{"formula": "the gas-phase dissociative ionization e⁻ + MoO2(acac) → MoO2 + acac⁺ (rearranged) + 2 e⁻", "case": "acac: acetylacetonato", "xc": "PBE0-D3(BJ)//ωB97X-D3(BJ)", "remark": "not checked against measurements", "reaction threshold energy from thermochemistry at 0 K [eV]": 13.54}
{"formula": "nickel monoaluminide (NiAl)", "sg": "Pm-3m", "case": "S bound to the Ni vacancy, S coordinated by 8 Al and 6 Ni, vacancy formation energy included, S referenced to S2 gas and removed Ni to elemental Ni", "xc": "RPBE on rescaled r2SCAN geometries", "remark": "not checked against measurements", "E_sol (no ZPE) [eV]": 2.03, "impurity solution energy after r2SCAN zero-point correction [eV]": 2.04}
{"formula": "Si4O5N2 (amorphous)", "case": "reaction Si-O + HF → Si-F + H-O of one molecule with one Si-O bond, a single 1.64 Å bond, picked for its low TS energy, between the attacked Si (bound to 3 O, 1 N) and the leaving O (bound to 2 Si, bond angle 125°)", "xc": "PBE0-D3(BJ) on r2SCAN+rVV10 geometries", "remark": "not checked against measurements; a learned potential made the glass", "ΔE(free molecule + empty glass → pre-reaction complex) [eV]": -0.18}
{"formula": "gaseous Ir(C2H5)(acac)I", "case": "acac: acetylacetonate", "xc": "ωB97X-D3(BJ)", "magnitude of the dipole moment [D]": 6.79}